Within HISS, a vacancy of N in BN (F-43m) (net spin 0 μB at charge +3 and 1 μB at charge +2) (remark: such values missed their lab check) is found to have a vertical optical emission energy, conduction band to defect, charge +3 before capture of 4.68 eV, a vertical photoionization energy for electron emission from charge state +2 of 6.65 eV and a vertical optical transition energy for hole ionization at q = +3 of 1.98 eV.
N on O's site in HfO2 (Pca21) (on the O site with 3 Hf neighbours at a mean 2.10 Å, net spin 0 μB at charge +1 and 1 μB at charge 0) was studied in DD-r²SCAN (remark: a lower electronic state was found; such values missed their lab check), where its vertical optical emission energy, conduction band to defect, charge +1 before capture equals 0.42 eV and its vertical optical transition energy for hole ionization at q = +1 equals 6.46 eV.
Within DD-r²SCAN, substitutional yttrium in carbon (Fd-3m, no. 227) (net spin 1 μB at charge +2 and 0 μB at charge +1) (remark: may be a broken-symmetry spin state; the spin is unsure; such values missed their lab check) is found to have a vertical optical emission energy, conduction band to defect, charge +2 before capture of 4.90 eV, a vertical photoionization energy for electron emission from charge state +1 of 5.52 eV, a vertical photoluminescence energy for hole capture at charge +1 of 0.07 eV and a vertical optical transition energy for hole ionization at q = +2 of 0.68 eV.
Within HISS, interstitial gallium in cubic gallium monophosphide (net spin 1 μB at charge +2 and 0 μB at charge +1, in a metastable form at charge +1) (remark: such values missed their lab check) is found to have a vertical optical emission energy, conduction band to defect, charge +2 before capture of 1.58 eV, a vertical photoionization energy for electron emission from charge state +1 of 1.84 eV, a vertical photoluminescence energy for hole capture at charge +1 of 0.70 eV and a vertical optical transition energy for hole ionization at q = +2 of 0.96 eV.